WC predicts that cubic ordered Mg0.75Hg0.25Se (P-43m) has a bulk modulus of 50 GPa. PET-OMat-S (machine-learned potential) gives monoclinic Mn2Al3Cd9 (C2) a bulk modulus of 68 GPa. DFT-PBEsol gives KCaBrI2 (P21/m) a bulk modulus of 8 GPa. DFT-PBEsol predicts that trigonal Rb2LiRhH6 (P-3m1) has a bulk modulus of 17 GPa.